Computed values

r²SCAN predicts that an O atom (bonded to 1 Ga and 3 Zn; 2.54 Å from the defect) at an O vacancy (charge +2; the missing O was bonded to 2 In and 1 Zn; nearest metals Zn at 2.0 Å, In at 2.1 Å, In at 2.3 Å, Zn at 2.7 Å and Zn at 3.1 Å) in a-InGaZnO₄ (remark: not checked against measurements; a learned potential made the glass; without the cell's charged background, about 0.2 eV higher per unit of positive charge; with the core hole its sign may differ) has an O 1s binding energy shift in the initial-state approximation, relative to the O mean in the pristine film of 0.06 eV and an O 1s binding energy shift in the initial-state approximation, relative to the same atom without the defect of 0.32 eV.

r²SCAN predicts that an O atom (neighbours Ga at 1.84 Å (which has 4 O), Ga at 1.90 Å (5 O), Ga at 1.91 Å (3 O); 3.06 Å from the defect) at an O vacancy (charge 0; the missing O was bonded to 3 Ga; nearest metals Ga at 1.5 Å, Ga at 1.7 Å, Ga at 2.2 Å, Ga at 3.3 Å and Ga at 3.5 Å) in a-Ga₂O₃ (remark: not checked against measurements; a learned potential made the glass; with the core hole its sign may differ) has an O 1s binding energy shift in the initial-state approximation, relative to the O mean in the pristine film of 0.09 eV and an O 1s binding energy shift in the initial-state approximation, relative to the same atom without the defect of -0.27 eV.

r²SCAN gives an O atom (bonded to 4 In; 3.37 Å from the defect) at an O vacancy holding one H (charge +1; as H on metal; the missing O was bonded to 3 In and 1 Zn; nearest metals In at 2.1 Å, In at 2.3 Å, Zn at 2.4 Å, In at 2.7 Å and Zn at 3.1 Å) in amorphous mixed oxide of indium, gallium and zinc in the atomic proportions 4:2:3 (remark: not checked against measurements; a learned potential made the glass; without the cell's charged background, about 0.2 eV higher per unit of positive charge; with the core hole its sign may differ) an O 1s binding energy shift in the initial-state approximation, relative to the O mean in the pristine film of 0.70 eV and an O 1s binding energy shift in the initial-state approximation, relative to the same atom without the defect of 0.11 eV.

r²SCAN gives an O atom (bonded to 1 In, 1 Ga and 1 Zn; 2.25 Å from the defect) at an O vacancy holding two H (charge +2; as one H on metal and a hydroxyl; the missing O was bonded to 1 Ga and 3 Zn; nearest metals Ga at 1.8 Å, Zn at 2.1 Å, Zn at 2.3 Å, Zn at 2.8 Å and Zn at 3.3 Å) in amorphous mixed oxide of indium, gallium and zinc in the atomic proportions 1:3:6 (remark: not checked against measurements; a learned potential made the glass; the structure isn't a minimum in HSE06; without the cell's charged background, about 0.2 eV higher per unit of positive charge; with the core hole its sign may differ) an O 1s binding energy shift in the initial-state approximation, relative to the O mean in the pristine film of -0.36 eV and an O 1s binding energy shift in the initial-state approximation, relative to the same atom without the defect of 0.14 eV.

r²SCAN gives an O atom (neighbours Zn at 1.82 Å (which has 3 O), Zn at 2.00 Å (4 O), Zn at 2.06 Å (4 O), Zn at 2.16 Å (4 O); 2.46 Å from the defect) at an O vacancy (charge +2; the missing O was bonded to 4 Zn; nearest metals Zn at 2.1 Å, Zn at 2.3 Å, Zn at 2.3 Å, Zn at 2.4 Å and Zn at 2.9 Å) in amorphous gallium-zinc oxide (1:5 Ga:Zn) (remark: not checked against measurements; a learned potential made the glass; without the cell's charged background, about 0.2 eV higher per unit of positive charge; with the core hole its sign may differ) an O 1s binding energy shift in the initial-state approximation, relative to the O mean in the pristine film of 0.49 eV and an O 1s binding energy shift in the initial-state approximation, relative to the same atom without the defect of 0.85 eV.

r²SCAN gives an O atom (bonded to 3 In and 1 Zn; 3.29 Å from the defect) at an O vacancy (charge 0; the missing O was bonded to 3 In; nearest metals In at 1.8 Å, In at 1.8 Å, In at 3.0 Å, In at 3.2 Å and In at 3.5 Å) in amorphous mixed oxide of indium, gallium and zinc in the atomic proportions 10:1:1 (remark: not checked against measurements; a learned potential made the glass; with the core hole its sign may differ) an O 1s binding energy shift in the initial-state approximation, relative to the O mean in the pristine film of 0.41 eV and an O 1s binding energy shift in the initial-state approximation, relative to the same atom without the defect of -0.09 eV.

r²SCAN predicts that an O atom (bonded to 2 In and 1 Zn; 2.73 Å from the defect) at interstitial H (charge -1; as H on metal; nearest metals In at 1.8 Å, In at 2.0 Å, In at 2.9 Å, Zn at 3.0 Å and Zn at 3.0 Å) in amorphous mixed oxide of indium, gallium and zinc in the atomic proportions 1:1:2 (remark: not checked against measurements; a learned potential made the glass; usually not the lowest form at this charge; includes a lasting rearrangement of the glass; without the cell's charged background, about 0.2 eV higher per unit of positive charge; with the core hole its sign may differ) has an O 1s binding energy shift in the initial-state approximation, relative to the O mean in the pristine film of -0.74 eV and an O 1s binding energy shift in the initial-state approximation, relative to the same atom without the defect of -0.34 eV.

r²SCAN predicts that an O atom (bonded to 1 In and 3 Ga; 3.61 Å from the defect) at interstitial H (charge -1; as a hydroxyl; nearest metals In at 2.4 Å, In at 2.5 Å, Ga at 2.8 Å, In at 2.9 Å and In at 3.0 Å) in amorphous indium-gallium oxide (1:1 In:Ga) (remark: not checked against measurements; a learned potential made the glass; it may ionize in a larger cell; metals trap two of the electrons, and in HSE06 such forms are almost never as stable as charge +1; includes a lasting rearrangement of the glass; without the cell's charged background, about 0.2 eV higher per unit of positive charge; with the core hole its sign may differ) has an O 1s binding energy shift in the initial-state approximation, relative to the O mean in the pristine film of 0.24 eV and an O 1s binding energy shift in the initial-state approximation, relative to the same atom without the defect of -0.34 eV.

r²SCAN predicts that an O atom (bonded to 2 In and 1 Ga; 3.26 Å from the defect) at an O vacancy holding one H (charge +1; as H on metal; the missing O was bonded to 3 In and 1 Zn; nearest metals Zn at 1.9 Å, In at 2.1 Å, In at 2.5 Å, In at 2.6 Å and Zn at 3.5 Å) in amorphous mixed oxide of indium, gallium and zinc in the atomic proportions 2:1:1 (remark: not checked against measurements; a learned potential made the glass; without the cell's charged background, about 0.2 eV higher per unit of positive charge; with the core hole its sign may differ) has an O 1s binding energy shift in the initial-state approximation, relative to the O mean in the pristine film of -0.14 eV and an O 1s binding energy shift in the initial-state approximation, relative to the same atom without the defect of 0.06 eV.

r²SCAN gives an O atom (bonded to 1 In, 1 Ga and 2 Zn; 3.30 Å from the defect) at interstitial H (charge -1; as a hydroxyl; nearest metals Ga at 2.4 Å, Ga at 2.5 Å, Zn at 2.6 Å, Zn at 2.7 Å and In at 2.8 Å) in amorphous mixed oxide of indium, gallium and zinc in the atomic proportions 1:3:2 (remark: not checked against measurements; a learned potential made the glass; metals trap two of the electrons, and in HSE06 such forms are almost never as stable as charge +1; without the cell's charged background, about 0.2 eV higher per unit of positive charge; with the core hole its sign may differ) an O 1s binding energy shift in the initial-state approximation, relative to the O mean in the pristine film of -0.07 eV and an O 1s binding energy shift in the initial-state approximation, relative to the same atom without the defect of -0.31 eV.

r²SCAN gives an O atom (bonded to 1 In and 3 Zn; 3.25 Å from the defect) at an O vacancy holding two H (charge +2; as one H on metal and a hydroxyl; the missing O was bonded to 1 In and 2 Zn; nearest metals Zn at 1.9 Å, In at 2.2 Å, Zn at 2.4 Å, In at 3.1 Å and Zn at 3.6 Å) in amorphous mixed oxide of indium, gallium and zinc in the atomic proportions 2:1:3 (remark: not checked against measurements; a learned potential made the glass; without the cell's charged background, about 0.2 eV higher per unit of positive charge; with the core hole its sign may differ) an O 1s binding energy shift in the initial-state approximation, relative to the O mean in the pristine film of -0.60 eV and an O 1s binding energy shift in the initial-state approximation, relative to the same atom without the defect of 0.17 eV.

r²SCAN predicts that an O atom (bonded to 3 Ga; 3.56 Å from the defect) at interstitial H (charge +1; as a hydroxyl; nearest metals Ga at 2.3 Å, Zn at 2.6 Å, Ga at 2.9 Å, In at 3.1 Å and Ga at 3.2 Å) in amorphous mixed oxide of indium, gallium and zinc in the atomic proportions 2:2:1 (remark: not checked against measurements; a learned potential made the glass; includes a lasting rearrangement of the glass; without the cell's charged background, about 0.2 eV higher per unit of positive charge; with the core hole its sign may differ) has an O 1s binding energy shift in the initial-state approximation, relative to the O mean in the pristine film of 0.73 eV and an O 1s binding energy shift in the initial-state approximation, relative to the same atom without the defect of -0.04 eV.

r²SCAN predicts that an O atom (bonded to 1 In, 1 Ga and 1 Zn; to 2 In, 1 Ga and 1 Zn without the defect; 3.15 Å from the defect) at an O vacancy holding one H (charge -1; as H on metal; the missing O was bonded to 3 In and 1 Zn; nearest metals In at 1.7 Å, Zn at 2.1 Å, In at 2.5 Å, In at 2.6 Å and In at 3.4 Å) in amorphous In-Ga-Zn oxide (In:Ga:Zn = 5:1:3) (remark: not checked against measurements; a learned potential made the glass; it may ionize in a larger cell; metals trap two of the electrons, and in HSE06 such forms are almost never as stable as charge +1; without the cell's charged background, about 0.2 eV higher per unit of positive charge; with the core hole its sign may differ) has an O 1s binding energy shift in the initial-state approximation, relative to the O mean in the pristine film of -0.47 eV and an O 1s binding energy shift in the initial-state approximation, relative to the same atom without the defect of -0.44 eV.

r²SCAN predicts that an O atom (bonded to 2 Ga and 1 Zn; 2.70 Å from the defect) at an O vacancy holding two H (charge +2; as one H on metal and a hydroxyl; the missing O was bonded to 3 Ga; nearest metals Ga at 1.6 Å, Ga at 2.0 Å, Ga at 2.7 Å, Ga at 3.4 Å and Ga at 3.4 Å) in amorphous gallium-zinc oxide (2:1 Ga:Zn) (remark: not checked against measurements; a learned potential made the glass; includes a lasting rearrangement of the glass; without the cell's charged background, about 0.2 eV higher per unit of positive charge; with the core hole its sign may differ) has an O 1s binding energy shift in the initial-state approximation, relative to the O mean in the pristine film of 0.21 eV and an O 1s binding energy shift in the initial-state approximation, relative to the same atom without the defect of 0.09 eV.